| formula | system | theory | remark | result |
|---|---|---|---|---|
| gaseous WOBr | name: bromooxotungsten | r²SCAN-D4//ωB97X-D3(BJ) | not checked against measurements; a ground state's spin is unsure | adiabatic EA 1.52 eV; anion VDE 1.63 eV |
| a-InGaZnO (In:Ga:Zn = 1:1:2) | O atom (bonded to 1 Ga and 2 Zn; 2.71 Å from the defect) at an O vacancy holding one H (charge +1; as H on metal; the missing O was bonded to 1 In, 1 Ga and 2 Zn; nearest metals Zn at 1.9 Å, Ga at 1.9 Å, In at 2.2 Å, Zn at 2.4 Å and In at 3.4 Å) | LAK on r²SCAN geometries | such values missed their lab check; a learned potential made the glass | C_Q(¹⁷O) 3.49 MHz |